DFT results

With ωB97X-D3(BJ), we obtain for gaseous CBr2I2⁻ (doublet, anion of: dibromodiiodomethane) a ZPVE of 0.145 eV, a smallest harmonic wavenumber of 47 cm⁻¹ and a highest normal-mode frequency (harmonic) of 676 cm⁻¹.
Calculations on 4H-SiC (space group P6₃mc) in which P replaces 2.08% of the C atoms (1.0×10²¹ cm⁻³) (periodically repeated neutral dopants, h site coordinated by 4 Si, r2SCAN lattice constants of the pristine host, site symmetry 3m, no SOC) with LAK on r2SCAN geometries (remark: the same calculation in HSE06 missed its lab check; another form is close in energy, and other methods may prefer it) yield an optical effective mass along the c axis (undoped host, rigid bands, same electron concentration) of 0.625 m₀ and a basal-plane (⊥ c) electron conductivity mass of the pristine host under equivalent rigid-band n-type doping of 0.387 m₀.
With r2SCAN ΔSCF on r2SCAN+rVV10 geometries, we obtain for a C atom (in a molecule with no bond to the surface; bonded to 2 H, O and C; one of 4 alike) of intact adsorbed Si(OEt)4 on α-cristobalite SiO₂(101) with 4.9 Q³ silanols/nm² (adsorbed at a surface density of 0.61 × 10¹⁴ per cm²) (remark: not checked against measurements) a core-level C 1s binding-energy shift (relative to C bonded to 2 H, O and C in gaseous Si(OEt)4) of 0.45 eV, an initial-state part of the C 1s shift (relative to C bonded to 2 H, O and C in gaseous Si(OEt)4) of 1.05 eV and a final-state (screening) part of the C 1s shift (relative to C bonded to 2 H, O and C in gaseous Si(OEt)4) of -0.60 eV.
With PBEsol ΔSCF on r2SCAN+rVV10 geometries, we obtain for a surface Ru atom (bonded to 2 H and 9 Ru, and to Br of the adsorbate; level with the adsorbate-free surface's top heavy atom; one of 3 alike) beside adsorbed atomic Br on Ru(0001), with a full layer of H in fcc hollows (coverage 0.99 per nm²) (remark: a bond of the surface opens) a Ru 3d5/2 binding energy (referenced to the Fermi level, calibrated to one measured line) of 279.85 eV and a Ru 3d5/2 CLS relative to the substrate component of -0.15 eV.
Calculations on a 5-layer stack of BN in Ab Ca Ac Ca Ab stacking (anion positions in capital letters, lowest atomic plane first) with LDA (remark: not checked against measurements; the LDA lacks long-range dispersion) yield an interlayer binding energy per unit area per interface of 10.19 meV/Å^2.
Calculations on the reaction NiCp(NO)* → Ni(Cp)* + NO* on Ni(111) with RPBE//rev-vdW-DF2 yield an intrinsic activation energy of the surface step, from the adsorbed reactant of 0.38 eV and a TS energy vs. gas-phase reactant of -0.18 eV.
With rev-vdW-DF2, we obtain for the reaction Ti(N(CH3)2)(NH2)(Cp)* → Ti(HN(CH3)2)Cp(NH)* on N/Ti-terminated TiN(100) (remark: further bonds break past the saddle) a N-H bond length in the transition state (breaking bond) of 1.37 Å, a N-H bond length in the transition state (forming bond) of 1.32 Å, a modulus of the imaginary harmonic frequency of the transition structure on a rigid slab of 1409 cm⁻¹, a net charge on the adsorbate at the saddle point (Bader partitioning) of -0.26 e and a ZPE difference between transition state and initial state of -0.14 eV.
Calculations on a surface Mo atom (bonded to 10 Mo, and to Cl of the adsorbate; level with the adsorbate-free surface's top heavy atom; one of 6 alike) beside the adsorbed product of the step MoOCl4 → MoOCl3* + Cl* on bare (110)-oriented molybdenum surface (adsorbed at a surface density of 0.89 × 10¹⁴ per cm²) with r2SCAN ΔSCF on r2SCAN+rVV10 geometries (remark: its lab check passed, but had no case like this; the product may have lower forms) yield a Mo 3d5/2 binding energy (referenced to the Fermi level, calibrated to one measured line) of 227.76 eV, a Mo 3d5/2 CLS relative to the substrate component of -0.14 eV, an initial-state part of BE(Mo 3d5/2) − BE(substrate Mo 3d5/2) of 0.00 eV and a final-state relaxation term in BE(Mo 3d5/2) − BE(substrate Mo 3d5/2) of -0.14 eV.
With PBE0-D3(BJ), we obtain for the gas-phase reaction Zr(NEtMe)(OMe)3 → ZrH(OMe)3 + MeN=CHMe (remark: not checked against measurements) a ΔH_298K for the reaction of 178.0 kJ/mol and a ΔS_rxn at 298 K and 1 bar of 171 J/(mol K).
With r²SCAN, we obtain for a Zn atom (bonded to 4 O; to 5 O without the defect; 2.91 Å from the defect) at an O vacancy holding two H (charge +2; as one H on metal and a hydroxyl; the missing O was bonded to 2 In and 2 Zn; nearest metals In at 2.0 Å, In at 2.2 Å, Zn at 2.2 Å, Zn at 2.3 Å and Ga at 3.4 Å) in low-density amorphous structure of InGaZnO₄ at 5.24 grams per cubic centimetre (remark: such values missed their lab check; a learned potential made the glass) an electric quadrupole interaction constant C_Q(⁶⁷Zn) of -24.4 MHz and a ηQ of 0.43.
With RPBE//rev-vdW-DF2, we obtain for the reaction SiH2Cl2* → SiH2Cl* + Cl* on Si-terminated CoSi2(111) precovered with 6.3 CH2CHCH2 per nm² (slab area 1.12 × 10⁻¹⁴ cm² per cell) (remark: not checked against measurements; the surface itself rearranges; the layer rearranges into a higher form than its reference, and a lower one may exist; the search may have missed a lower arrangement of the layer) an energy of reaction with all species adsorbed separately of 1.24 eV.
Calculations on substitutional Y in Ge (at the measured lattice, charge +1, atom: Ge with 4 Ge at 2.44 to 2.63 Å and 1 Y at 2.89 Å, 2.9 Å from the defect) with r2SCAN ΔSCF (remark: such values missed their lab check; one k-point can split like atoms by about 0.3 eV) yield an initial-state term of ΔEB(Ge 2p) (defective minus perfect crystal) of 0.35 eV.